First-principles data

Ag3BO3-I
functional: HSE06
theoretical least direct gap: 1.16 eV
density: 6.27 g/cm³
energy above competing phases: 73 meV/atom

rhombohedral FeAl2(PO4)3 [R-3c]
functional: r2SCAN+U
energy of formation: -2.67 eV per atom

monoclinic Pd3TeO6 [C2/m]
functional: HSE06
theoretical least direct gap: 1.69 eV

tetragonal Ca-Pt-Al compound CaPt2Al2 [I4/mmm], (001) surface plane
functional: r²SCAN
surface energy: 1.28 J/m²

orthorhombic Al2Si7C7N2 [Pmn21]
functional: HSE06
least vertical distance from the electrons' band to the next, near its edge, in HSE06, up to 5 eV: 0.00 eV

rhombohedral RbGeH3 [R3m]
functional: DD-r2SCANH with spin-orbit coupling
theoretical band gap: 3.39 eV

diamond cubic Si [Fd-3m]
functional: time-dependent r2SCAN
main peak of electron energy loss by TDDFT: 17.0 eV

monoclinic tantalum vanadium oxide TaV3O10 [Pc]
functional: r2SCAN+U
volume: 10.7 Å³ per atom